DFT results

formula	space group	case	theory	result	measured
cubic Tc₂Y₂O₇	Fd3̄m	-	r2SCAN	maximum local magnetic moment 1.70 Bohr magnetons; saturation magnetic polarisation J_s 0.00 T; energy by which FM order is favored over the best competing order -49 meV per magnetic atom	-
tetragonal Fe₂W₄Ge	P4/nmm	-	r2SCAN	density ρ 14.98 g/cc; formation energy with respect to competing phases 60 meV per atom; crystal binding energy relative to isolated atoms 6.41 eV per atom; D(E_F) 0.47 per eV per atom	-
Co3Au	P3	-	r2SCAN	net spin moment 1.38 μ_B/atom	-
Fe5Ir7	Cmmm	-	r2SCAN	net spin moment 0.18 μ_B/atom	-
monoclinic FeLu₄SbO₁₀	Pm	-	r2SCAN+U	maximum local magnetic moment 3.83 Bohr magnetons; energy by which FM order is favored over the best competing order -116 meV per magnetic atom	-
orthorhombic FeMgO₂	Fddd	-	PBEsol+DMFT at 600 K	fraction of states at the poorer edge of the gap from a single magnetic species in dynamical mean-field theory 87 %	-
orthorhombic AuTlS₂	Cmcm	-	r2SCAN	E_f -0.21 eV per atom	-
monoclinic CuV₇K₄As₈	C2	-	r2SCAN	density ρ 4.24 g/cc; formation energy with respect to competing phases 64 meV per atom; crystal binding energy relative to isolated atoms 3.71 eV per atom; D(E_F) 0.23 per eV per atom	-
orthorhombic BiSn₂In	Pmmn	(110) surface plane	r2SCAN+rVV10	surface energy σ 0.63 J/m²	-
LaYO3	Cm	-	HSE06	computed direct band gap 5.16 eV; computed band-gap energy (incl. SOC) 4.88 eV	-
zinc-blende boron phosphide	-	-	r2SCAN+rVV10	shear modulus G 174 GPa; modulus of elasticity 390 GPa	shear modulus 136 GPa, Young's modulus 324 GPa
Heusler SnTiCo₂	-	-	PBEsol	shear modulus G 85 GPa; modulus of elasticity 221 GPa	-
trigonal AuSr₃PO₂	P3m1	-	r2SCAN	E_f -2.07 eV per atom	-
triclinic NbCoF₆	P1̄	-	r2SCAN+U	maximum local magnetic moment 2.62 Bohr magnetons; saturation magnetic polarisation J_s 0.00 T; energy by which FM order is favored over the best competing order -1 meV per magnetic atom	-
trigonal Na₆K₂RbSb₃	P3̄m1	-	evGW0	computed band gap 2.12 eV	-
InAl2As3	Cc	-	r2SCAN+rVV10	E_f -0.52 eV per atom	-